DFT results

HSE06-D3(BJ)//r2SCAN+rVV10 with a ωB97M-V cluster correction gives the reaction S-H* + Ti(NMe2)4 → S-Ti(NMe2)3* + HNMe2 (first ligand exchange) on Ge(100)-(2×1) with 0.5 ML SH and 0.5 ML H, one of each per dimer, every SH on the same side of the dimer row (1.28 nm² cell) (remark: r2SCAN+rVV10 missed its lab check on barriers; no saddle was found; the barrier from the intact adsorbed state is unknown) an overall barrier height, largest energy difference between any state and a later, higher one, counting desorption of 0.53 eV. HSE06-D3(BJ)//r2SCAN+rVV10 with a ωB97M-V cluster correction predicts that the reaction O-SiHCl2* + H2O2 → O-SiCl2(OH)* + H2O (oxidant's insertion; following O-H* + SiHCl3 → O-SiHCl2* + HCl; the grafted Si is bonded to one O of the surface) on α-cristobalite SiO2(101) at a hydroxyl coverage of 4.9 nm⁻² (one OH per silanol Si) (1.63 nm² cell) (remark: not checked against measurements; a lower path may exist) has a largest energy rise from any state to any later state along the reaction coordinate, including product desorption of 1.18 eV. rev-vdW-DF2 predicts that B diffusing outward at the Mo/Si-terminated (110) surface of MoSi2 in its tetragonal form (1.9 B atoms/nm², from its most stable site 2.15 to 4.3 Å deep to that up to 2.15 Å deep) (remark: not checked against measurements; a lower minimum on the inner side makes the barrier from there higher; the saddle leads to a state with a displaced host atom) has an effective barrier for the overall process, ZPE not included of 1.10 eV, a ZPE-corrected barrier minus uncorrected barrier of -0.04 eV and a pre-exponential factor k_0 of the rate coefficient at 300 °C of 9.9e+12 s⁻¹. RPBE//r2SCAN+rVV10 gives the ligand transfer F* + BBr3 → Br* + BFBr2, which hands Br to a top Zn atom (originally bonded to 5 F) on ZnF2(110) (1.65 nm² cell) (remark: r2SCAN+rVV10 missed its lab check on barriers; a higher saddle may lie on the way; a lower path may exist; a more strongly bound state lies off this path; the product has a lower form) a maximum energy climb along the path through desorption, from any state to a later one of 0.29 eV. r2SCAN+rVV10 on rescaled rev-vdW-DF2 geometries gives inward hopping of H at the Ru (10-11) facet (the most weakly bound atom of an adsorbed layer of 10.6 H atoms/nm² (7 per cell), with the others left on the surface, from its most stable site on the surface to that up to 2.15 Å deep) (remark: not checked against measurements; the saddle leads to a state with another adatom moved) an effective barrier for the overall process, ZPE not included of 1.32 eV. RPBE//r2SCAN+rVV10 gives the ligand transfer F* + HCl → Cl* + HF, which hands Cl to a top In atom (originally bonded to 6 F) on (01-12) InF3 surface (1.17 nm² cell) (remark: r2SCAN+rVV10 missed its lab check on barriers; a more strongly bound state lies off this path) a maximum energy climb along the path through desorption, from any state to a later one of 0.38 eV. rev-vdW-DF2//r2SCAN+rVV10 predicts that the etch step *Ru + *OH + HCl(g) → *Ru-Cl + H2O(g) (HCl turning OH into H2O; once the site has reacted with 1 HCl) on clean RuO2(110) surface (1.18 nm² cell) (remark: not checked against measurements; a better way to the gas may need less; its electronic state is in doubt; no saddle was found; r2SCAN+rVV10's magnetism here may be an artefact) has a maximum energy climb along the path through desorption, from any state to a later one of 2.23 eV. BEEF-vdW on rescaled rev-vdW-DF2 geometries predicts that outward diffusion of N on Si-terminated TiSi2 (C49) (021) (axes a < c < b, the most weakly bound atom of an adsorbed layer of 4.9 N atoms/nm² (4 per cell), with the others left on the surface, from its most stable site 2.37 to 4.73 Å deep to that up to 2.37 Å deep) (remark: not checked against measurements; the real surface would probably be partly covered by its own adatoms; a lower minimum on the inner side makes the barrier from there higher) has an effective barrier for the overall process, ZPE not included of 1.34 eV. r2SCAN+rVV10 gives the reaction OH* + aniline → NHPh* + H2O (surface group's replacement) on hydroxylated α-Al2O3(0001) surface (15.3 bridging OH nm⁻²) (1.37 nm² cell) (remark: not checked against measurements; a higher saddle may lie on the way; a lower path may exist; the path ends above the lowest product, and the step's own rise may be far lower; the product isn't quite the equation's) an overall barrier height, largest energy difference between any state and a later, higher one, counting desorption of 3.44 eV. rev-vdW-DF2//r2SCAN+rVV10 gives the ligand transfer F* + HCOOH → HCOO* + HF, which hands HCOO to a top Hf atom (originally bonded to 6 F) on (100) HfF4 surface (1.52 nm² cell) (remark: r2SCAN+rVV10 missed its lab check on barriers; the product has a lower form) a maximum energy climb along the path through desorption, from any state to a later one of 1.64 eV. rev-vdW-DF2 predicts that inward B diffusion at the δ-Ni2Si(100) surface with Ni termination (axes b < a < c, 1.9 B atoms/nm², from its most stable site up to 2.15 Å deep to that 2.15 to 4.3 Å deep) (remark: not checked against measurements; a whole plane shifted sideways, so it may depend on the slab's size) has an effective barrier for the overall process, ZPE not included of 2.19 eV, a ZPE-corrected barrier minus uncorrected barrier of 0 eV and a pre-exponential factor k_0 of the rate coefficient at 300 °C of 5.4e+12 s⁻¹. HSE06-D3(BJ)//r2SCAN+rVV10 gives the ligand transfer F* + AlF(CH3)2 → CH3* + AlF2(CH3), which hands CH3 to a top Zn atom (originally bonded to 4 F and 1 O) on fluorinated (10-10)-oriented wurtzite ZnO, fluorine areal density 11.9×10¹⁴ cm⁻² (1.34 nm² cell) (remark: r2SCAN+rVV10 missed its lab check on barriers; a higher saddle may lie on the way; a more strongly bound state lies off this path; the surface is metastable, as it has a lower form) a maximum energy climb along the path through desorption, from any state to a later one of 1.63 eV. rev-vdW-DF2 gives near-surface diffusion of N deeper into Si/Ti-terminated Ti5Si3(0001) (2.1 N atoms/nm², from its most stable site up to 2.15 Å deep to that 2.15 to 4.3 Å deep) (remark: not checked against measurements) an effective barrier for the overall process, ZPE not included of 3.40 eV, a ZPE-corrected barrier minus uncorrected barrier of -0.02 eV and a pre-exponential factor k_0 of the rate coefficient at 300 °C of 8.1e+12 s⁻¹. r2SCAN+rVV10 on rescaled rev-vdW-DF2 geometries predicts that inward hopping of N at the Mo (100) facet (the most weakly bound atom of an adsorbed layer of 5.0 N atoms/nm² (4 per cell), with the others left on the surface, from its most stable site up to 2.15 Å deep to that 2.15 to 4.3 Å deep) (remark: not checked against measurements) has an effective barrier for the overall process, ZPE not included of 1.89 eV. rev-vdW-DF2//r2SCAN+rVV10 predicts that the ligand transfer F* + HCOOH → HCOO* + HF, which hands HCOO to a top Sc atom (originally bonded to 5 F) on ScF3(100) at its fivefold site (1.62 nm² cell) (remark: r2SCAN+rVV10 missed its lab check on barriers; a lower path may exist; the product has a lower form) has a maximum energy climb along the path through desorption, from any state to a later one of 1.70 eV. BEEF-vdW on rescaled rev-vdW-DF2 geometries predicts that inward O diffusion at the FM Co(0001) surface (the most weakly bound atom of an adsorbed layer of 4.2 O atoms/nm² (2 per cell), with the others left on the surface, from its most stable site up to 2.15 Å deep to that 2.15 to 4.3 Å deep) (remark: not checked against measurements; a lower route may have been missed) has an effective barrier for the overall process, ZPE not included of 1.46 eV. rev-vdW-DF2//r2SCAN+rVV10 predicts that the reaction O-H* + Zr(NEtMe)4 → O-Zr(NEtMe)3* + HNEtMe (first ligand exchange) on non-crystalline Ta2O5 with 4.7 surface OH per nm² (1.27 nm² cell) (remark: r2SCAN+rVV10 missed its lab check on barriers; no saddle was found; one patch of a glass that a learned potential made; the path ends above the lowest product, and the step's own rise may be far lower) has an overall barrier height, largest energy difference between any state and a later, higher one, counting desorption of 0.96 eV. HSE06-D3(BJ)//r2SCAN+rVV10 gives the reaction O-H* + Sn(NMe2)4 → O-Sn(NMe2)3* + HNMe2 (first ligand exchange) on hydroxylated anatase TiO2(001) with 4.7 terminal OH/nm² (1.28 nm² cell) (remark: r2SCAN+rVV10 missed its lab check on barriers; a barrierless path may exist; a higher saddle may lie on the way; other bonds change too; the saddle covers only a later part of the step) an overall barrier height, largest energy difference between any state and a later, higher one, counting desorption of 0.30 eV. RPBE on rescaled rev-vdW-DF2 geometries gives migration of the N atom from a deeper site toward the Sc-terminated (010) surface of ScSi (axes c < a < b, the most weakly bound atom of an adsorbed layer of 10.3 N atoms/nm² (6 per cell), with the others left on the surface, from its most stable site 2.15 to 4.3 Å deep to that up to 2.15 Å deep) (remark: not checked against measurements; a host atom moved far off its site) an effective barrier for the overall process, ZPE not included of 1.17 eV. ωB97M-V//r2SCAN+rVV10 predicts that the ligand transfer F* + Al(C2H5)3 → C2H5* + AlF(C2H5)2, which hands C2H5 to a top Zr atom (originally bonded to 6 F) on ZrF4 (β polymorph), (-111) surface (1.80 nm² cell) (remark: r2SCAN+rVV10 missed its lab check on barriers; a higher saddle may lie on the way; a lower path may exist; a more strongly bound state lies off this path) has a maximum energy climb along the path through desorption, from any state to a later one of 1.17 eV. rev-vdW-DF2 predicts that inward hopping of S at the Nb (110) facet (1.6 S atoms/nm², from its most stable site on the surface to that up to 2.15 Å deep) (remark: not checked against measurements) has an effective barrier for the overall process, ZPE not included of 2.74 eV, a ZPE-corrected barrier minus uncorrected barrier of 0 eV and a pre-exponential factor k_0 of the rate coefficient at 300 °C of 2.3e+12 s⁻¹. HSE06-D3(BJ)//r2SCAN+rVV10 gives the reaction O-H* + Sn(hmds)2 → O-Sn(hmds)* + SiMe3(NHSiMe3) (first ligand exchange; hmds = bis(trimethylsilyl)amido) on hydroxylated rutile SnO2(110), with 4.7 terminal OH and 4.7 bridging OH per nm² (1.29 nm² cell) (remark: r2SCAN+rVV10 missed its lab check on barriers; other bonds change too; sensitive to the slab's thickness; the path ends above the lowest product, and the step's own rise may be far lower) an overall barrier height, largest energy difference between any state and a later, higher one, counting desorption of 1.04 eV. r2SCAN+rVV10 on rescaled rev-vdW-DF2 geometries gives out-diffusion of N at the γ-TiAl(110) surface terminated by Al (indices of the four-atom cell, 1.5 N atoms/nm², from its most stable site 2.15 to 5 Å deep to that up to 2.15 Å deep) (remark: not checked against measurements; the slab may have a lower magnetic state) an effective barrier for the overall process, ZPE not included of 2.36 eV. r2SCAN+rVV10 on rescaled rev-vdW-DF2 geometries predicts that S migration (inward) at TaSi2(10-12) (Si termination) (1.0 S atoms/nm², from its most stable site on the surface to that up to 2.15 Å deep) (remark: not checked against measurements; a lower route may have been missed) has an effective barrier for the overall process, ZPE not included of 6.43 eV. r2SCAN+rVV10 on rescaled rev-vdW-DF2 geometries predicts that near-surface diffusion of B deeper into Co/Si-terminated CoSi2(110) (1.2 B atoms/nm², from its most stable site on the surface to that up to 2.15 Å deep) (remark: not checked against measurements) has an effective barrier for the overall process, ZPE not included of 0.56 eV. rev-vdW-DF2 predicts that inward diffusion of O at the Si-terminated tetragonal WSi2(112) surface (the most weakly bound atom of an adsorbed layer of 4.8 O atoms/nm² (4 per cell), with the others left on the surface, from its most stable site up to 2.15 Å deep to that 2.15 to 4.3 Å deep) (remark: not checked against measurements; a lower route may have been missed) has an effective barrier for the overall process, ZPE not included of 2.39 eV and a ZPE-corrected barrier minus uncorrected barrier of -0.02 eV. BEEF-vdW on rescaled rev-vdW-DF2 geometries predicts that inward hopping of P at the W (110) facet (1.8 P atoms/nm², from its most stable site on the surface to that 2.15 to 4.3 Å deep) (remark: not checked against measurements; the saddle leads to a state with a displaced host atom) has an effective barrier for the overall process, ZPE not included of 8.47 eV. ωB97M-V//r2SCAN+rVV10 predicts that the etch step *OH + *OH → *O + H2O(g) (H2O forming from OH and a neighbouring OH; once the site has reacted with 2 HCl) on clean monoclinic ZrO2(-111) surface (1.33 nm² cell) (remark: not checked against measurements; a better way to the gas may need less; the initial surface may have a lower form) has a maximum energy climb along the path through desorption, from any state to a later one of 2.94 eV. r2SCAN+rVV10 on rescaled rev-vdW-DF2 geometries predicts that phosphorus outdiffusion at the rhodium (111) surface (1.8 P atoms/nm², from its most stable site 2.15 to 4.3 Å deep to that on the surface) (remark: not checked against measurements; the slab may have a lower magnetic state; the saddle leads to a state with a displaced host atom) has an effective barrier for the overall process, ZPE not included of 0.79 eV. HSE06-D3(BJ)//r2SCAN+rVV10 gives the ligand transfer F* + Ga(NMe2)3 → NMe2* + GaF(NMe2)2, which hands NMe2 to a top Ga atom (originally bonded to 5 F) on 5-fold site on the GaF3(01-12) surface (2.01 nm² cell) (remark: r2SCAN+rVV10 missed its lab check on barriers; a higher saddle may lie on the way; a lower path may exist; other bonds change too; the saddle may be that of another motion) a maximum energy climb along the path through desorption, from any state to a later one of 2.79 eV. rev-vdW-DF2 predicts that boron outdiffusion at the copper (100) surface (1.7 B atoms/nm², from its most stable site up to 2.15 Å deep to that on the surface) (remark: not checked against measurements; a host atom moved far off its site; metastable, as a structure with a displaced host atom lies lower) has an effective barrier for the overall process, ZPE not included of 0.16 eV, a ZPE-corrected barrier minus uncorrected barrier of -0.02 eV and a pre-exponential factor k_0 of the rate coefficient at 300 °C of 6.1e+12 s⁻¹. r2SCAN+rVV10 gives the ligand transfer F* + TiCl4 → Cl* + TiFCl3, which hands Cl to a top Ga atom (originally bonded to 3 F and 2 O; already with 2 Cl in place of as many F) on fluorinated β-Ga2O3(010) with 11.6 F/nm² (1.37 nm² cell) (remark: this method missed its lab check on barriers; a higher saddle may lie on the way; a more strongly bound state lies off this path; no saddle was found; the ligand ends on another atom; the surface is metastable, as it has a lower form) a maximum energy climb along the path through desorption, from any state to a later one of 0.86 eV.